According to HISS, Ni3InSn2 in Cmmm has an average DOS within approximately ±0.4 eV of the Fermi level of 0.220 states/eV per atom.

At the PBEsol level, RuPdZnGa in Pmmm, no. 47 shows a formation energy from the elements of -0.43 eV per atom.